Computed values

## ScInN₂ [C2/m, monoclinic]
PET-MAD-S 1.6+D3(BJ) (machine-learned potential) results
shear modulus (VRH average): 125.0 GPa
E_Hill: 310.2 GPa
Poisson's ratio from the Hill-averaged bulk and shear moduli: 0.240
aggregate compressional wave velocity VP: 7.447 km/s
shear sound speed (polycrystalline): 4.354 km/s
Debye temperature from elastic wave velocities: 631.0 K

## B1 PbTe
PET-OMat-S (machine-learned potential) results
shear modulus (VRH average): 17.62 GPa
E_Hill: 45.64 GPa
Poisson's ratio from the Hill-averaged bulk and shear moduli: 0.295
aggregate compressional wave velocity VP: 2.781 km/s
shear sound speed (polycrystalline): 1.500 km/s
Debye temperature from elastic wave velocities: 151.7 K
lab value: shear modulus = 22.6 GPa, Young's modulus = 56.9 GPa, Poisson's ratio = 0.27 (cubic, polycrystal, 293 K), longitudinal speed of sound = 2900 m/s, or 2.9 km/s (NaCl type), transverse speed of sound = 1610 m/s (rock-salt, ultrasonic), Debye temperature = 130 K (rock salt, 300 K)

## Y₂Sc₃N₅ [C2/m, monoclinic]
PET-MAD-S 1.6 (machine-learned potential) results
shear modulus (VRH average): 138.6 GPa
E_Hill: 325.6 GPa

## NbNi₉Zn₂ [P4/mmm, tetragonal]
PET-OMat-S (machine-learned potential) results
shear modulus (VRH average): 79.21 GPa
E_Hill: 207.4 GPa
elastic constant C11: 249.7 GPa
elastic constant C12: 145.9 GPa
elastic constant C13: 151.1 GPa
elastic constant C33: 236.0 GPa

## cubic TiO₂ [Fm-3m, cubic]
PET-OMat-S (machine-learned potential) results
shear modulus (VRH average): 73.27 GPa
E_Hill: 199.8 GPa
elastic constant C11: 574.5 GPa
elastic constant C12: 78.48 GPa
elastic constant C44: 21.77 GPa
lab value: TiO2 (phase not stated): shear modulus = 112 GPa (298 K, isotropic average from single-crystal elastic constants); TiO2 (rutile, P42/mnm): Young's modulus = 277 GPa

## cubic ZnTe
PBEsol results
shear modulus (VRH average): 24.20 GPa
E_Hill: 62.57 GPa
elastic constant C11: 71.20 GPa
elastic constant C12: 39.91 GPa
elastic constant C44: 32.42 GPa
lab value: shear modulus = 23 GPa (polycrystal, 298 K), Young's modulus = 61 GPa (literature aggregate value), C11 = 71.3 GPa (300 K), C12 = 40.7 GPa (cubic), C44 = 30.8 GPa (cubic)

## W₂MoS₉ [Cmmm, orthorhombic]
PET-MAD-S 1.6 (machine-learned potential) results
shear modulus (VRH average): 37.72 GPa
E_Hill: 97.55 GPa
Poisson's ratio from the Hill-averaged bulk and shear moduli: 0.293
aggregate compressional wave velocity VP: 5.812 km/s
shear sound speed (polycrystalline): 3.145 km/s
Debye temperature from elastic wave velocities: 347.1 K

## AuCuSn2 [C2/m]
PET-OMAD-S (machine-learned potential) results
shear modulus (VRH average): 27.72 GPa
E_Hill: 74.97 GPa
Poisson's ratio from the Hill-averaged bulk and shear moduli: 0.353
aggregate compressional wave velocity VP: 3.463 km/s
shear sound speed (polycrystalline): 1.653 km/s
Debye temperature from elastic wave velocities: 202.6 K

## FeSi-type RuSi [P213]
LDA results
shear modulus (VRH average): 111.5 GPa
E_Hill: 289.2 GPa
elastic constant C11: 334.8 GPa
elastic constant C12: 188.9 GPa
elastic constant C44: 148.2 GPa

## GeSSe [P3m1, trigonal]
PET-MAD-S 1.6+D3(BJ) (machine-learned potential) results
shear modulus (VRH average): 19.74 GPa
E_Hill: 50.73 GPa
elastic constant C11: 129.1 GPa
elastic constant C12: 55.18 GPa
elastic constant C13: 12.76 GPa
elastic constant C33: 32.29 GPa

## CuAu-ordered InGaP2 [P-4m2]
PBEsol results
shear modulus (VRH average): 40.49 GPa
E_Hill: 102.8 GPa
elastic constant C11: 135.8 GPa
elastic constant C12: 30.07 GPa
elastic constant C13: 56.53 GPa

## Mg₃PdCo₈ [P-4m2, tetragonal]
SevenNet-l3i5 (machine-learned potential) results
shear modulus (VRH average): 52.21 GPa
E_Hill: 138.8 GPa
elastic constant C11: 214.2 GPa
elastic constant C12: 82.27 GPa
elastic constant C13: 110.3 GPa
elastic constant C33: 184.1 GPa

## Mn₃Ni₃Sn₂ [Amm2, orthorhombic]
SevenNet-l3i5 (machine-learned potential) results
shear modulus (VRH average): 42.48 GPa
E_Hill: 115.4 GPa
Poisson's ratio from the Hill-averaged bulk and shear moduli: 0.358
aggregate compressional wave velocity VP: 4.681 km/s
shear sound speed (polycrystalline): 2.202 km/s
Debye temperature from elastic wave velocities: 308.4 K

## wurtzite AlN [P63mc]
r2SCAN results
shear modulus (VRH average): 134.4 GPa
E_Hill: 332.8 GPa
elastic constant C11: 412.1 GPa
elastic constant C12: 139.6 GPa
elastic constant C13: 104.1 GPa
lab value: shear modulus = 137 GPa (ceramic, 298 K, hot-pressed), Young's modulus = 300 GPa (technical ceramic, density 3.0 g/cm3), C11 = 410.5 GPa (single crystal, ultrasonic pulse-echo), C12 = 149 GPa (wurtzite, 298 K), C13 = 99 GPa (wurtzite, 298 K)

## Ga₄AlN₅ [Cm, monoclinic]
GFN1-xTB (tight binding) results
shear modulus (VRH average): 53.90 GPa
E_Hill: 136.6 GPa

## Co₂NiPt [I4/mmm, tetragonal]
EAM (force field) results
shear modulus (VRH average): 57.85 GPa
E_Hill: 158.0 GPa
elastic constant C11: 232.3 GPa
elastic constant C12: 174.4 GPa
elastic constant C13: 177.4 GPa
elastic constant C33: 241.9 GPa

## CoPdNi₂ [I4/mmm, tetragonal]
EAM (force field) results
shear modulus (VRH average): 57.06 GPa
E_Hill: 153.2 GPa
elastic constant C11: 201.6 GPa
elastic constant C12: 145.4 GPa
elastic constant C13: 139.9 GPa
elastic constant C33: 203.2 GPa

## Ge-I
GFN1-xTB (tight binding) results
shear modulus (VRH average): 33.27 GPa
E_Hill: 86.05 GPa
elastic constant C11: 104.4 GPa
elastic constant C12: 51.94 GPa
elastic constant C44: 39.00 GPa
Poisson's ratio from the Hill-averaged bulk and shear moduli: 0.293
lab value: shear modulus = 56.46 GPa, Young's modulus = 133 GPa (polycrystal, 298 K), C11 = 131.5 GPa (298 K), C12 = 48.3 GPa (single crystal, 298 K), C44 = 67 GPa (cubic, single crystal, 298 K, adiabatic), Poisson's ratio = 0.27 (diamond, 300 K)

## CoZnTe₂ [P-4m2, tetragonal]
MACE-MPA-0 (machine-learned potential) results
shear modulus (VRH average): 20.25 GPa
E_Hill: 52.33 GPa
highest zone-center phonon frequency of the computed cell: 216.6 1/cm
Poisson's ratio from the Hill-averaged bulk and shear moduli: 0.292
aggregate compressional wave velocity VP: 3.439 km/s
shear sound speed (polycrystalline): 1.864 km/s

## MgCoAu [Amm2]
EAM (force field) results
remark: doubtful: it relaxed to a cell whose proportions differ from the given one's by over 8%
shear modulus (VRH average): 26.14 GPa
E_Hill: 73.22 GPa

## CrTi₂ZrN₄ [P2/m, monoclinic]
PET-OMat-S (machine-learned potential) results
shear modulus (VRH average): 134.2 GPa
E_Hill: 341.6 GPa

## RbLiS [P6₃/mmc, hexagonal]
PET-OMAD-S+D3(BJ) (machine-learned potential) results
shear modulus (VRH average): 19.64 GPa
E_Hill: 48.45 GPa
elastic constant C11: 56.11 GPa
elastic constant C12: 21.41 GPa
elastic constant C13: 16.63 GPa
elastic constant C33: 51.84 GPa

## In3GaAsSb3 [Pmm2]
PET-OMAD-S (machine-learned potential) results
shear modulus (VRH average): 22.19 GPa
E_Hill: 57.06 GPa

## Lu₄GaNbO₁₀ [Cc, monoclinic]
SevenNet-0+D3(BJ) (machine-learned potential) results
shear modulus (VRH average): 39.49 GPa
E_Hill: 103.2 GPa
Poisson's ratio from the Hill-averaged bulk and shear moduli: 0.307
aggregate compressional wave velocity VP: 4.335 km/s
shear sound speed (polycrystalline): 2.289 km/s
Debye temperature from elastic wave velocities: 315.5 K